Computed values

r2SCAN meta-GGA gives V2Zr4Ge5 [Ibam, orthorhombic] a density of 7.254 g/cm³, a mean distance to the nearest neighbour of 2.620 Å, a lattice constant a of 8.250 Å, a lattice constant b of 17.35 Å, a lattice constant c of 5.308 Å and a mean distance from the Zr site to its first shell of neighbours of 2.990 Å.